Calculated properties

InGaZnO4 (amorphous), H atom (neighbours Zn at 1.75 Å (which has 3 O), In at 2.10 Å (5 O); nearest O at 2.62 and 2.79 Å) at interstitial H (charge -1; as H on metal; nearest metals Zn at 1.7 Å, In at 2.1 Å, Zn at 2.9 Å, Ga at 3.0 Å and In at 3.2 Å)
functional: LAK on r²SCAN geometries
remark: such values missed their lab check, which had only other elements; a learned potential made the glass; usually not the lowest form at this charge; includes a lasting rearrangement of the glass; the sign means little, as η is near 1
²H quadrupole coupling constant C_Q: 0.029 MHz
electric field gradient asymmetry parameter: 0.92